CuGeO<sub>3</sub>, nanosheet / GAM / ionization potential (IP): 6.43 eV
rhombohedral Mo<sub>7</sub>V (R-3m, No. 166), neutral vanadium-site vacancy, 32-site supercell, μ_V at the V-rich limit / r2SCAN+SOC (remark: doubtful: it includes the strain energy of another functional's geometry) / formation energy E<sub>f</sub>: 3.76 eV